Q: What does DFT (PBEsol) give for SnS₂ in I4̄2d, No. 122?
A: The max. Γ phonon freq. (computed cell) is 350.1 1/cm.

Task: estimate the DFT-LDA result for Pb₂SiC₃ in P3m1, No. 156.
Answer: max. Γ phonon freq. (computed cell) 926.5 1/cm

Q: What does PET-MAD-S 1.6+D3(BJ) (machine-learned potential) give for SiGeCl4 in Pmn21?
A: The max. Γ phonon freq. (computed cell) is 605.0 1/cm and the mixing energy relative to SiCl₂ and GeCl₂ in the Pnma structure is 1.661 meV/atom.

Q: What does PET-OMat-S (machine-learned potential) give for CuAu-I-type MnPd (uniaxial strain ε = -0.75% along [110])?
A: The max. Γ phonon freq. (computed cell) is 200.1 1/cm, the strain-induced change in total energy is 0.093 meV/atom and the uniaxial tensile stress (negative in compression) is -0.054 GPa.

Q: What does DFT (PBEsol) give for MgS in F-43m?
A: The max. Γ phonon freq. (computed cell) is 342.5 1/cm.

Task: estimate the HSE06 hybrid DFT result for CsAgZnSe₂ in I4̄m2, No. 119.
Answer: max. Γ phonon freq. (computed cell) 175.7 1/cm

Task: estimate the HSE06 hybrid DFT result for BaAlGaTe₄ in P4̄2m, No. 111.
Answer: max. Γ phonon freq. (computed cell) 336.2 1/cm and mixing energy relative to BaAl₂Te₄ and BaGa₂Te₄ in the P4/nbm structure 0.984 meV/atom

Q: What does HSE06 hybrid DFT give for SrPbO₃ in C2/m, No. 12?
A: The max. Γ phonon freq. (computed cell) is 614.7 1/cm.